First-principles data

Ir(111) (clean surface), surface Ir atom (bonded to 9 Ir, and to F of the adsorbate; level with the adsorbate-free surface's top heavy atom; one of 3 alike) beside reacted ClF3 (split into Cl (on Ir) and 3 × F (on Ir)), θ = 0.98 nm⁻² by r2SCAN+rVV10 (remark: other products may be lower) → smallest bonded Ir–Ir distance 2.69 angstrom, Ir-Ir bond length (max) 2.75 angstrom, distance from surface Ir to the bonded F atom of the adsorbate 1.94 angstrom